Computed values

Crystal & Space group & System & Theory & Remark & Result \\
\hline
intermetallic Au3Ag & #194 & - & r2SCAN & - & lattice constant a 5.772 Å; lattice constant c 4.863 Å \\
Sc4HfRu & P4/mmm & (110) surface, 4.5 Å film & HSE06 & - & density of states within about 0.2 eV of the Fermi level 1.036 states/eV per atom \\
SrTe3 & P-421m & - & LDA & - & mean electron effective mass 0.18 electron masses \\
L12 Fe3Ge & - & - & PBEsol+DMFT & - & largest lasting moment of a d shell in the paramagnet 1.747 μB; largest instantaneous moment of a d shell 2.306 μB \\
palladium platinum sulfide (PdPt3S4) & #84 & point defect Se(S), sublattice concentration 1/16 & vdW-DF2 & doubtful: it includes the strain energy of another functional's geometry & substitution energy 0.49 eV \\
Ir2NiGe4 & C2/m & - & MACE-MPA-0 (machine-learned potential) & without LO-TO splitting & highest zone-center phonon frequency 245 cm⁻¹ \\
Na4MoN2SO & P1 & - & PBEsol & - & hole mass (harmonic mean over directions) 4.331 m_e \\
Y2CS & #194 & (11-20) slab, thickness t = 9.2 Å & r²SCAN+rVV10 & - & ionization potential 3.42 eV \\
barium tin niobium oxide (BaSnNb2O8) & #12 & - & r²SCAN+rVV10 & - & hole mass (harmonic mean over directions) 1.738 m_e \\
Y3NiCu2Al3 & P-62m & (10-10) surface, 18.0 Å film & PBEsol & - & surface energy 1.55 J/m² \\
Pt4AuSn & P21/m & (001) surface, 13.8 Å film & HSE06 & - & density of states within about 0.2 eV of the Fermi level 0.514 states/eV per atom \\
Rb4OBr2 & #139 & (100) slab, thickness t = 13.5 Å & LDA & doubtful: it includes the strain energy of another functional's geometry & surface energy 0.19 J/m² \\
Mn2CoSn & F-43m & (110) surface, 4.2 Å film & PBEsol & doubtful: the cells may be in different spin or electronic states, so their differences needn't come from the stated change & net magnetic moment 2.13 μB per atom \\
intermetallic ScPdGa & #62 & (001) slab, thickness t = 15.0 Å & r2SCAN & - & surface energy 1.89 J/m² \\
scandium zirconium nitride (Sc2Zr3N4) & #164 & (10-10) slab, thickness t = 8.3 Å & PBEsol & - & work function 3.53 eV \\
barium tungsten oxide (Ba3W2O9) & #166 & point defect Sc(Ba) (site 2 of 2), sublattice concentration 1/6 & PBEsol & doubtful & net spin moment of the cell 0.495 μB; largest spin moment on one atom 0.112 μB \\
hafnium titanium bismuth antimonide (Hf4Ti8Bi3Sb) & #8 & - & r2SCAN & - & density 9.495 g/cm³; mean distance to the nearest neighbour 2.860 Å; lattice constant a 7.919 Å; lattice constant b 7.919 Å; lattice constant c 10.48 Å; β of the conventional cell 100.9 ° \\
Hf2Sn2S5Se3 & Pm & Cl substituting for S (site 2 of 5), 1 in 10 & LDA & doubtful: it includes the strain energy of another functional's geometry & substitution energy -0.39 eV \\
tungsten telluride (WTe3) & #11 & - & rVV10 & - & volume 27.0 Å³ per atom \\
RhAgTe4 & P2/m & (100) surface, 10.2 Å film & HSE06 & doubtful: it includes the strain energy of another functional's geometry & surface energy 0.29 J/m² \\
intermetallic ZrMnGa5 & #123 & point defect V(Mn)^{×}, 28-atom simulation cell & BEEF-vdW & - & density of states within about 0.4 eV of the Fermi level 0.471 states/eV per atom; spin polarisation near the Fermi level -13.43 %; net spin moment of the cell 5.35 μB; largest spin moment on one atom 2.049 μB \\
intermetallic MnRh2Ga & #225 & (110) slab, thickness t = 4.2 Å & LDA & doubtful & net magnetic moment 1.05 μB per atom \\
Nb2Ti2C3N & #166 & (11-20) slab, thickness t = 7.7 Å & HISS & - & calculated band gap 0.00 eV \\
alpha-vanadia & - & point defect P(O) (2-fold site), sublattice concentration 1/20 & r2SCAN & doubtful: two programs disagree under PBEsol & substitution energy 5.62 eV \\